{"formula": "interstitial H at the coincidence interface of C54 TiSi2(001) with N-terminated wurtzite AlN(000-1)", "case": "most stable interstitial site, one solute atom per 0.79 nm², matched at 4:9 surface cells, rotated by 0.1°, AlN strained by 2.5% and 1.9%, with a the shortest axis and c the longest", "xc": "DFT-r2SCAN", "remark": "not checked against measurements; an idealized interface, with no sites tried inside the AlN", "segregation energy from an interstitial site in bulk TiSi2 (negative if bound) [eV]": -0.73}
{"formula": "interstitial B at the metastable form of the coincidence interface of C54 TiSi2(001) with N-terminated TiN(111)", "case": "one solute atom per 1.38 nm², matched at 7:19 surface cells, rotated by 4.2°, TiN strained by -3.1% and -3.6%, with a the shortest axis and c the longest", "xc": "RPBE", "remark": "not checked against measurements; an idealized interface, with no sites tried inside the TiN; the clean interface may be only metastable", "segregation energy from an interstitial site in bulk TiSi2 (negative if bound) (most stable site) [eV]": -1.00}